Calculations on SnMgO$_{3}$ (space group P2$_{1}$/c) with DFT-r2SCAN yield a total magnetic moment per atom of 0.00 μB/atom. With DFT-r2SCAN, we obtain for K2SrTaO4F (space group Pnma) a total magnetic moment per atom of 0.00 μB/atom. Calculations on FeTc$_{2}$ (space group I4/mmm) with OFR2 yield a mean atomic volume of 13.3 A^3/atom. With a search for hops corrected in HSE06 (with a learned potential, which alone relaxed some or all structures), we obtain for Gd$_{2}$Ge$_{2}$O$_{7}$ (space group Fd-3m) (ion: Cu, by: interstitial, directions: 1) (remark: here with no correction for the supercell's size) a lowest barrier to long-range interstitial Cu migration with the HSE06 hybrid functional of 1.84 eV. Calculations on Ni$_{12}$Co$_{8}$CsN$_{4}$ (space group P4/mmm) with DFT-r2SCAN (remark: the magnetic order is undecided) yield a maximum local magnetic moment of 1.65 Bohr magnetons, a magnetization of 0.80 T, an abs((N_↑ − N_↓)/(N_↑ + N_↓)) at E$_{F}$ of 84 % and an energy of the lowest non-ferromagnetic order relative to the ferromagnetic state of 0.0 meV per magnetic atom. Calculations on BaSr7Cu4(NO4)(AsO4)7 (space group Pm) with r2SCAN+U yield a ρ of 4.29 g/cc and a decomposition energy (negative if stable) of 49 meV/atom. Calculations on Sn$_{4}$TiGe$_{3}$O$_{12}$ (space group P-1) with DFT-r2SCAN yield a shear modulus μ of 26 GPa and a Young's modulus of 62 GPa. With r2SCAN+rVV10, we obtain for W$_{2}$CuLa$_{6}$O$_{13}$Cl$_{5}$ (space group P-1) a bulk modulus of 105 GPa. Calculations on the (310) surface of ZnAl2S4 (space group Fd-3m) with DFT-r2SCAN yield a surface energy σ of 0.71 J m-2. Calculations on Al$_{2}$Ca$_{2}$SiO$_{7}$ (space group P2$_{1}$2$_{1}$2$_{1}$) with DFT-HSE06 yield a calculated min. direct gap of 6.06 eV. Calculations on YBa$_{7}$F$_{17}$ (space group F-43m) with DFT-r2SCAN yield an E$_{ST}$ (hole) of 1.67 eV and a depth of the in-gap state of the self-trapped hole of 4.67 eV. With DFT-r2SCAN, we obtain for a (10-11) slab of Pt$_{3}$Ca$_{5}$ (space group P6$_{3}$/mcm) a surface energy σ of 0.77 J m-2. Calculations on α-Ge with DFT-HSE06 yield a calculated band gap of 0.77 eV. Calculations on CuScSb (space group P6$_{3}$mc) with DFT-PBEsol yield a total magnetic moment per atom of 0.00 μB/atom. With r2SCANh, we obtain for GaInBr$_{3}$ (space group Pc) a mean atomic volume of 35.8 A^3/atom. Calculations on Ga$_{2}$InSb$_{3}$ (space group Cc) with r2SCAN+rVV10 yield a bulk modulus of 52 GPa. With DFT-r2SCAN, we obtain for Y2Zr2N3 (space group C2/m) a mean atomic volume of 15.5 A^3/atom. Calculations on Au$_{2}$Ti (space group I4/mmm) (spin-restricted) with DFT-r2SCAN yield a ρ of 14.55 g/cc, an atomisation energy per atom of 4.27 eV per atom and a density of states at the Fermi level of 0.719 per eV per atom. Calculations on Zn$_{8}$Ge$_{3}$SiO$_{16}$ (space group P-4m2) with DFT-HSE06 yield a calculated band gap of 3.67 eV. Calculations on Nb$_{2}$Zr$_{2}$C$_{3}$As (space group R-3m) with DFT-r2SCAN yield a total magnetic moment per atom of 0.00 μB/atom. Calculations on Cd$_{2}$Cu$_{2}$MnTi$_{2}$ (space group I4/mmm) with DFT-r2SCAN (remark: the magnetic order is undecided) yield a maximum local magnetic moment of 0.25 Bohr magnetons, a magnetization of 0.00 T, an abs((N_↑ − N_↓)/(N_↑ + N_↓)) at E$_{F}$ of 0.00 % and an energy of the lowest non-ferromagnetic order relative to the ferromagnetic state of 0.0 meV per magnetic atom. Calculations on Cu$_{5}$SiAsS$_{7}$ (space group P2$_{1}$) with DFT-r2SCAN yield a total magnetic moment per atom of 0.00 μB/atom. Calculations on C15 ScAl2 (space group Fd-3m) with DFT-r2SCAN yield a mean formation energy of a set of vacancies of 1.81 eV. Calculations on Ti$_{2}$Sc$_{2}$Ba$_{4}$O$_{11}$ (space group P4/mmm) with DFT-r2SCAN yield a total magnetic moment per atom of 0.00 μB/atom. With r2SCAN+rVV10, we obtain for Zn$_{3}$CdTe$_{4}$ (space group I-42m) a total magnetic moment per atom of 0.00 μB/atom. With DFT-r2SCAN, we obtain for Mg3V2O8 (space group Cmce) a mean atomic volume of 11.0 A^3/atom. With r2SCAN+rVV10, we obtain for Sn2PBr (space group R-3m) a formation enthalpy of -0.25 eV per atom. Calculations on V$_{2}$InNa$_{3}$O$_{8}$ (space group Pnnm) with DFT-r2SCAN yield a total magnetic moment per atom of 0.00 μB/atom. Calculations on Au$_{13}$Cu$_{2}$Ni (space group I4/mmm) with DFT-r2SCAN yield a ρ of 17.34 g/cc, a decomposition energy (negative if stable) of 38 meV/atom, an atomisation energy per atom of 3.54 eV per atom and a density of states at the Fermi level of 0.34 per eV per atom. Calculations on TaNi2Pd (space group P4mm) with DFT-r2SCAN yield a total magnetic moment per atom of 0.00 μB/atom. Calculations on OsCo$_{2}$Sc$_{12}$Si$_{2}$Sb (space group Immm) with DFT-r2SCAN yield a total magnetic moment per atom of 0.00 μB/atom. Calculations on the (10-13) surface of Ti4WC4N (space group P63/mmc) with DFT-r2SCAN yield a surface energy σ of 3.03 J m-2.